Computed values

Formula, Space group, System, Functional, Remark, Magnetic moment per atom [μ_B/atom]
trigonal GdLuO3, "P3m1, no. 156", -, HSE03, -, 1.40
orthorhombic Al4CoCu2Pt, "Cmmm, no. 65", +2% biaxial strain in the (100) plane, PBEsol, -, 0.05
tetragonal O6Sr2TiV, "P4/mmm, no. 123", +1.5% shear strain between [100] and [001], r2SCAN, -, 0.10
tetragonal FeLi2Na4O4, "P4_2/nmc, no. 137", -, r2SCAN, -, 0.36
orthorhombic FeS4Ta, "Cmmm, no. 65", -, PBE, -, 0.00
trigonal CdMnTe2, "P3m1, no. 156", at 1.5 GPa, PBEsol, -, 1.25
CaLaV2O6, P21, -, r2SCAN, -, 0.03
VSn2S6, -, sheet, PBE, -, 0.00
rhombohedral CrCuIN, "R3m, no. 160", at 4 GPa, rev-vdW-DF2, not the ground state, 0.78
hexagonal Ag2CoCu, "P-6m2, no. 187", -, PBE, -, 0.44
tetragonal AlFeLa2O6, "P4/mmm, no. 123", at 10 GPa, PBE, doubtful, 0.23
monoclinic PtS2Se2V, "P2/m, no. 10", -, r²SCAN+rVV10, -, 0.20